Simulation summary

- reaction AlCl3* → AlCl2* + Cl* on Al-terminated θ-CuAl2(001) precovered with 2.2 hfac per nm², 1.83 nm² cell, hfac: hexafluoroacetylacetonate: RPBE//rev-vdW-DF2 (remark: the surface itself rearranges; counts from the reactant's rearranged layer; the search may have missed a lower arrangement of the layer; the clean surface's cell may differ in width) energy of the transition state less that on the clean surface, both relative to the gas 1.76 eV
- a-In–Ga–Zn–O with cation ratio In:Ga:Zn = 2:3:1, Ga atom (neighbours O at 1.78, 1.85, 1.89 and 1.89 Å; nearest metal In at 3.09 Å; 2.41 Å from the defect) at an O vacancy (charge +1; the missing O was bonded to 1 In and 2 Ga; nearest metals In at 1.4 Å, Ga at 2.0 Å, Ga at 2.4 Å, In at 3.3 Å and Zn at 3.5 Å): DFT-r2SCAN (remark: a learned potential made the glass; this form is never the stable one in HSE06) net s spin on the atom (in its PAW sphere) -0.001 electrons, net p spin on the atom (in its PAW sphere) -0.002 electrons, net d spin on the atom (in its PAW sphere) 0.000 electrons
- 4H-SiC (space group P63mc), interstitial Ti, 4H polytype, charge +2, 2 unpaired electrons: DFT-HSE06 (remark: from a small supercell, whose images affect the defect strongly) on-site force constant of Ti (softest direction) 26.1 eV/Å², on-site force constant of Ti (intermediate direction) 30.6 eV/Å², on-site force constant of Ti (stiffest direction) 30.6 eV/Å²
- interstitial oxygen near the interface between amorphous HfO₂ and the underlying amorphous In₃GaZn₂O₈, 5.4 Å into the amorphous In3GaZn2O8 from interface 2, bonded to 2 O at charge +2, bonded to 2 In + 1 Zn at charge -2: DFT-HSE06 (remark: one site in one model; a metastable level; the glass itself may hold the carrier; includes a wider rearrangement of the stack; the defect moves or rebonds away from this site; not converged with the cell's size; its depth differs with its charge; this method missed its lab check) transition level above valence band of amorphous In3GaZn2O8 (0/-1) 1.65 eV, transition level below conduction band of amorphous In3GaZn2O8 (0/-1) 0.61 eV, transition level above valence band of amorphous HfO2 (0/-1) 1.83 eV, transition level below conduction band of amorphous HfO2 (0/-1) 3.73 eV, transition level above valence band of amorphous In3GaZn2O8 (-1/-2) 0.93 eV, transition level below conduction band of amorphous In3GaZn2O8 (-1/-2) 1.33 eV
- amorphous In-Zn oxide (In:Zn = 5:1), In atom (bonded to 6 O; to 5 O without the defect; 3.88 Å from the defect) at an O vacancy holding one H (charge +1; as H on metal; the missing O was bonded to 3 In and 1 Zn; nearest metals In at 1.8 Å, In at 2.0 Å, Zn at 2.2 Å, In at 2.4 Å and In at 3.4 Å): HSE06 on r2SCAN geometries (remark: such values missed their lab check, which had only other elements; a learned potential made the glass; includes a lasting rearrangement of the glass) quadrupole coupling C_Q of ¹¹⁵In -268 MHz
- OH-terminated SiO₂(101) (α-cristobalite, single silanols, 4.9 OH nm⁻²), etch step (*NH)Si(CH3)3 + H2O(g) → *NH2 + Si(CH3)3(OH)(g) (H2O breaking the last Si-N back bond), 1.63 nm² cell: HSE06-D3(BJ)//r2SCAN+rVV10 (remark: r2SCAN+rVV10 missed its lab check on barriers; a lower path may exist) activation barrier (from the adsorbed state) 1.30 eV, transition-state energy (relative to the separated reactants) 0.61 eV, reverse barrier (from the adsorbed products) 1.12 eV
- clean (11-20) surface of GaN, reaction PH3(g) → PH2* + H* (dissociative adsorption; PH2 goes to the Ga atom and H to the N atom) at two bonded surface atoms (bare Ga and bare N), 1.14 nm² cell: r2SCAN+rVV10 (remark: its k-points omit Γ, so the gap may be too wide) highest occupied level of the slab (before the step, relative to vacuum) -6.22 eV, lowest unoccupied level of the slab (before the step, relative to vacuum) -3.12 eV
- substitutional W at the Mo site in a freestanding 2H-MoS₂ monolayer under a tensile biaxial strain of 4%: r2SCAN+rVV10 most stable charge with Fermi level in mid gap 0.00 e